Calculated properties

We ran GW (G₀W₀@r2SCAN) on spinel Y₂CdSe₄ (start: r²SCAN) and found that its computed VBM–CBM gap is 2.02 eV.
We ran hybrid DFT (HSE06) on BaTh₄(AsO₄)₆ in C2 and found that its computed VBM–CBM gap is 6.15 eV.
When KAc₂O₂N in P3̄m1 is calculated with PBE0, the computed VBM–CBM gap is 3.51 eV.
When CuMg₃₀InV₁₆O₇₂ in P3 is calculated with hybrid DFT (HSE06), the computed VBM–CBM gap is 1.27 eV.
When KZrO2 in R-3m is calculated with DFT (r2SCAN), the computed VBM–CBM gap is 0.00 eV.
We ran hybrid DFT (HSE06) on cesium zinc fluoride (Cs₃ZnF₅) in I4/mcm and found that its computed VBM–CBM gap is 6.48 eV.
We ran DFT (r2SCAN) on TiW2O6 in P21/c (no spin) and found that its computed VBM–CBM gap is 0.28 eV.
When Yb₅(PO₄)₃(OH) in P6₃ is calculated with hybrid DFT (HSE06), the computed VBM–CBM gap is 2.12 eV.
We ran r2SCAN+rVV10 on Ga(SO4)F in C2/c and found that its computed VBM–CBM gap is 5.34 eV.
We ran DFT (r2SCAN) on Ca₂MgTeSe₂ in Immm and found that its computed VBM–CBM gap is 2.20 eV.
When strontium tin arsenide (SrSnAs₂) in R3̄m is calculated with hybrid DFT (HSE06), the computed VBM–CBM gap is 0.00 eV.
When lead oxide (PbO) in Im3̄ is calculated with hybrid DFT (HSE06), the computed VBM–CBM gap is 3.31 eV. Measurements on PbO (α-PbO litharge, tetragonal, P4/nmm) find a band gap of 1.92 eV.
We ran r2SCAN+U on Fe4Sb2O9 in P321 and found that its computed VBM–CBM gap is 2.32 eV.
When titanium niobium vanadium boride (TiNb₁₀VB₂₄) in P3̄m1 is calculated with DFT (r2SCAN), the computed VBM–CBM gap is 0.00 eV.
We ran hybrid DFT (HSE06) on cesium yttrium sulfide (CsYS₂) in R3̄m and found that its computed VBM–CBM gap is 3.07 eV.
We ran hybrid DFT (HSE06) on yttrium scandium oxide (Y₇ScO₁₂) in R3̄ and found that its computed VBM–CBM gap is 5.93 eV.
When Cs2AgCl3 in Pnma is calculated with hybrid DFT (HSE06), the computed VBM–CBM gap is 4.57 eV.
When CsLi2TlTiO4 in Ima2 is calculated with r2SCAN+rVV10, the computed VBM–CBM gap is 3.57 eV.
We ran hybrid DFT (HSE06) on Al₂CS in Pmc2₁ and found that its computed VBM–CBM gap is 3.04 eV.
We ran DFT (r2SCAN) on titanium tantalum niobium carbide (Ti₂TaNbC₄) in P2/c and found that its computed VBM–CBM gap is 0.00 eV.
We ran r2SCANh on potassium molybdenum oxide (K₆Mo₂O₉) in Fm3̄m and found that its computed VBM–CBM gap is 2.95 eV.
When Ag₄(SO₄)Te in P2₁3 is calculated with G0W0 with spin-orbit coupling, the computed VBM–CBM gap is 1.89 eV.
When BaO in P63/mmc is calculated with hybrid DFT (HSE06), the computed VBM–CBM gap is 3.49 eV. Experiment gives BaO (phase not stated) a band gap of 3.8 eV (123 to 303 K).
We ran hybrid DFT (HSE06) on Ti₃B₄O₆N₄ in P312 and found that its computed VBM–CBM gap is 1.58 eV.
We ran hybrid DFT (HSE06) on Cs₂KB₆O₁₀Br in Cm and found that its computed VBM–CBM gap is 6.51 eV.
We ran r2SCAN+U on magnesium vanadium oxide (Mg₃V₂O₈) in P2₁/c and found that its computed VBM–CBM gap is 4.05 eV. In experiments on Mg3V2O8 (Cmce), the optical gap is 3.85 eV (fundamental absorption boundary, optical absorption).
When MgSeO₄·3H₂O in P2₁3 is calculated with hybrid DFT (HSE06), the computed VBM–CBM gap is 6.18 eV.
When Mg2MoO5 in C2/m is calculated with hybrid DFT (HSE06), the computed VBM–CBM gap is 4.34 eV.
We ran rev-vdW-DF2 on Pr₄O₃I₄ in Pmm2 (remark: 4f levels left out) and found that its computed VBM–CBM gap is 0.67 eV.
We ran G0W0 with spin-orbit coupling on calcium yttrium aluminum oxide (CaYAlO₄) in Cmcm and found that its computed VBM–CBM gap is 5.94 eV.
When KY₂SbTe₂ in P3̄m1 is calculated with DD-RSH-CAM with spin-orbit coupling, the computed VBM–CBM gap is 0.60 eV.
When calcium scandium gallium oxide (Ca₄ScGa₃O₁₀) in P2₁/c is calculated with hybrid DFT (HSE06), the computed VBM–CBM gap is 4.15 eV.